Calculated properties

* magnesium aluminium oxide spinel (space group No. 227): r²SCAN+U+rVV10 crystal density 3.59 g/cm3; vs experimental value: density = 3.59 g/cm³ (spinel, specific gravity)
* Bi7ZrGe8Te20 (space group No. 156): r²SCAN+D4 crystal density 6.92 g/cm3, formation energy with respect to competing phases 71 meV atom⁻¹, total DOS at the Fermi energy 0.26 per eV per atom
* Zr16BiAs15 (space group No. 229): r2SCAN crystal density 6.99 g/cm3, formation energy with respect to competing phases 87 meV atom⁻¹, crystal binding energy relative to isolated atoms 5.46 eV atom⁻¹, total DOS at the Fermi energy 0.50 per eV per atom
* beta-Ta2H (space group C222): r2SCAN crystal density 15.58 g/cm3, formation energy with respect to competing phases -17 meV atom⁻¹, crystal binding energy relative to isolated atoms 6.27 eV atom⁻¹, total DOS at the Fermi energy 0.48 per eV per atom
* Bi6SbO12 (space group R-3): r2SCAN crystal density 8.98 g/cm3, formation energy with respect to competing phases 56 meV atom⁻¹, crystal binding energy relative to isolated atoms 3.93 eV atom⁻¹, total DOS at the Fermi energy 0.49 per eV per atom
* β-niobium(V) oxynitride: r2SCAN crystal density 6.35 g/cm3, formation energy with respect to competing phases -68 meV atom⁻¹, crystal binding energy relative to isolated atoms 6.68 eV atom⁻¹
* Hf3AlC (space group No. 63): PBEsol crystal density 11.24 g/cm3, formation energy with respect to competing phases -3 meV atom⁻¹, total DOS at the Fermi energy 0.56 per eV per atom
* YSi2 (space group P6/mmm): PBEsol crystal density 4.32 g/cm3, formation energy with respect to competing phases 80 meV atom⁻¹, total DOS at the Fermi energy 0.67 per eV per atom; vs experimental value: density = 4.265 g/cm³ (hexagonal, X-ray)